When H* + Ni(CH2CHCH2)2* → CH3CHCH2* + Ni(CH2CHCH2)* on Al-terminated Ni2Al3(10-11) is calculated with optB88-vdW//rev-vdW-DF2 (remark: the same calculation in rev-vdW-DF2 missed its lab check; a lower path, on which other bonds change too, may exist; an earlier saddle may be higher), the activation energy relative to the separately adsorbed reactants is 1.42 eV. We ran r2SCAN+rVV10//rev-vdW-DF2 on the reaction MoCl5* + SiCl3* → MoCl4* + SiCl4* on Si-terminated hexagonal MoSi2(10-11) (remark: the same calculation in rev-vdW-DF2 missed its lab check; the surface itself rearranges; further bonds break past the saddle) and found that its activation energy relative to the separately adsorbed reactants is 1.08 eV. We ran rev-vdW-DF2 on the reaction RuCl4* + Al* → RuCl3* + AlCl* on Al/Ru-terminated RuAl(110) (remark: this method missed its lab check) and found that its activation energy relative to the separately adsorbed reactants is 0.63 eV. When the reaction NiCl2* + SiCl3* → NiCl* + SiCl4* on Ni/Si-terminated NiSi(010) (axes b < a < c) is calculated with r2SCAN+rVV10//rev-vdW-DF2 (remark: the same calculation in rev-vdW-DF2 missed its lab check; the top lies below the separated reactants or products), the activation energy relative to the separately adsorbed reactants is 0.69 eV. We ran optB88-vdW//rev-vdW-DF2 on the reaction Rh(C2H4)2(Cp)* + O* → Rh(cyclo[CCHCHCHCH])(C2H4)2* + OH* on Rh(211) precovered with 7.9 O per nm² (1.78 nm² cell) (remark: the same calculation in rev-vdW-DF2 missed its lab check on clean surfaces' barriers; the layer rearranges into a higher form than its reference, and a lower one may exist; an adsorbate's ring lies on the surface, and has nearly left its metal; an adsorbed state may be short-lived) and found that its activation energy relative to the separately adsorbed reactants is 1.38 eV. When the reaction of adsorbed NH3 with adsorbed iodine to form adsorbed NH2 and adsorbed HI on Al/Cu-terminated η2-CuAl(001), with cell axes ordered b < c < a is calculated with r2SCAN+rVV10//rev-vdW-DF2 (remark: the same calculation in rev-vdW-DF2 missed its lab check; a lower minimum lies just before the saddle), the activation energy relative to the separately adsorbed reactants is 2.13 eV. We ran r2SCAN+rVV10//rev-vdW-DF2 on the reaction Zr(N(CH3)2)* + H* → Zr* + HN(CH3)2* on Al-terminated D023-ZrAl3(110) (remark: the same calculation in rev-vdW-DF2 missed its lab check) and found that its activation energy relative to the separately adsorbed reactants is 2.22 eV. When the reaction Ti(N(CH3)2)3(Cp)* + H* → Ti(N(CH3)2)3* + CpH* on Si-terminated C49-TiSi2(021) (axes a < c < b) is calculated with optB88-vdW//rev-vdW-DF2 (remark: the same calculation in rev-vdW-DF2 missed its lab check; the path may rise further; only an estimate, as no saddle converged), the activation energy relative to the separately adsorbed reactants is 1.76 eV.